DFT results

compound; symmetry; case; method; remark; result
cubic AlRu; Pm3̄m; step along [010] on the Al-terminated (100) surface, mean over 9-coordinate Al atoms (3.09 Å bond cutoff), (301) vicinal model, 8.9 Å terrace width, non-reconstructed one-layer step, energetically preferred edge termination in PBEsol halfway between the chemical potential limits, 6-coordinate Al as its lowest-coordinated atom, aluminum surplus of 0.5 atoms per edge repeat referenced to crystal and terraces; PBEsol; -; "outward relaxation perpendicular to the vicinal surface relative to the bulk-terminated position -0.18 angstrom; average bond length change relative to bulk -2.3 %"
cubic Si; Fd3̄m; Sn substituting for Si at the Lomer dislocation, Burgers vector 1/2⟨110⟩, line along ⟨110⟩, glide plane (001), core structure: 5/7 ring, one defect per 15.4 Å of line; r2SCAN; "this method missed its lab check; the crystal between the cell's cores is strongly sheared"; "defect–dislocation binding energy at EF = EV + 0.21 eV, positive for attraction 0.99 eV; defect–dislocation binding energy at EF = EV + 0.54 eV, positive for attraction 0.99 eV"
gaseous SbH2(SMe); -; name: dihydrido(methanethiolato)antimony; ωB97M-V//ωB97X-D3(BJ); -; cation energy change on optimisation from the neutral molecule's geometry -0.36 eV
orthorhombic Ni₃Zr₂Si₄; Cmce; r2SCAN cell and atomic positions, with b > c > a; r²SCAN + SOC; -; specific Sharvin conductance, (111) plane 0.408 ×10¹⁵ S/m²
an isolated pair of neutral Mg and Ru atoms; -; lowest electronic state found, classical scattering by the repulsive part of the potential, by centre-of-mass energy; scalar-relativistic MP2; "not checked against measurements; less sure, as one determinant describes the pair poorly"; "momentum-transfer cross section at 100 eV 3.51 Å²; momentum-transfer cross section at 300 eV 2.09 Å²; momentum-transfer cross section at 1000 eV 1.02 Å²; momentum-transfer cross section at 3000 eV 0.487 Å²"
perovskite phase of LaScO₃; -; P21/m phase, (001) film, biaxial strain of +2%; PBEsol; not checked against measurements; "energy cost of straining the stress-free cell 47.5 meV per formula unit; average in-plane stress σ_avg (> 0 for tension) 5.5 GPa"
alpha-quartz SiO₂; P3₂21; As at the O position, μ_tot(q = +3) = 0 μB, μ_tot(q = +2) = 1 μB; HSE06; "it has rearranged away from the named sites; an unsure charge correction; a lower state was found; such energies were too low in their lab check"; "vertical luminescence energy for conduction-band electron capture, initial defect charge +3 4.47 eV; E_abs for hole photoemission to the valence band from q = +3 (vertical) 3.35 eV"
wurtzite ZnO; P63mc; vacancy of Zn, net spin 2 μB at charge 0 and 1 μB at charge -1; r2SCAN; such values missed their lab check; emission FWHM at 0 K for electron capture in charge state 0 0.29 eV
gas-phase reaction e + Ga(O₂CH)₃ → Ga(O₂CH)₂⁻ + O₂CH (dissociative attachment, rearranged anion); -; -; PBE0-D3(BJ)//ωB97X-D3(BJ); not checked against measurements; thermochemical threshold at 0 K 1.78 eV
chlorinated monoclinic HfO2(-111), with 9.2 Cl per nm²; -; reaction Hf* + 4 Cl* + 2 NH3(g) → Hf vacancy + HfCl4(NH3)2(g) at a top Hf atom (originally bonded to 4 O and 3 Cl), 1.31 nm² cell; rev-vdW-DF2//r²SCAN+rVV10; "not checked against measurements; includes the strain of a crowded layer; may include a rearrangement of the surface"; overall reaction energy, normalized per atom removed -1.02 eV
TMA/GaP(110) (clean surface); -; adsorbed as the whole molecule, 0.80 per square nanometre; r²SCAN+rVV10; -; "net charge of the adsorbed species by Bader partitioning 0.24 e; change in vacuum level on adsorption -0.32 eV"
6-cation-layer rutile (P42/mnm) TiO₂(101) slab in vacuum; -; clean surface; PBEsol on r²SCAN+rVV10 geometries; "not checked against measurements; these methods wrongly put other TiO2 phases below rutile"; total energy referenced to the bulk rutile structure (space group P42/mnm) 293.3 meV per cation
cubic W; Im3̄m; vacancy-mediated jump of one Ge solute atom into an adjacent vacant W site, jump distance 2.74 Å, fractional displacement (0.5, 0.5, 0.5); LAK + a wind-force scattering model; "the same calculation in r2SCAN missed its lab check; its sign is often wrong in transition metals"; electron-wind parameter K = ρZ_wind for I ∥ jump vector, counted negative when the wind drives the atom along the electron flow 32 μΩ cm
amorphous In-Ga-Zn oxide (In:Ga:Zn = 5:1:6); -; O atom (neighbours Zn at 2.01 Å (which has 4 O), In at 2.14 Å (5 O), In at 2.23 Å (5 O), In at 2.32 Å (6 O)), defect-free, quenched sample 4; r²SCAN ΔSCF; "not checked against measurements; a learned potential made the glass"; oxygen 1s core-level binding energy minus its mean value in the film without defects -0.22 eV
SiH₂I₂/NiSi(111) with mixed Ni/Si termination; -; -; optB88-vdW//rev-vdW-DF2; "the same calculation in rev-vdW-DF2 missed its lab check; some starts fell apart, so it may be short-lived"; "adsorption energy ΔE_ads (exothermic negative) -0.75 eV; formation energy relative to HI(g), SiH₄(g) and H₂(g) -2.12 eV"
rock salt MgO; -; Co at the Mg position, charge state +1; PBEsol; -; diagonal element of the isotropic on-site force-constant matrix of Co 23.9 eV/Å²